GGA-PBEsol run on ferroelectric orthorhombic HfO2, [010] axis strained uniaxially by -0.8% finished: E_strained − E_unstrained = 0.713 meV/atom, σ_uniaxial (tensile > 0) = -2.591 GPa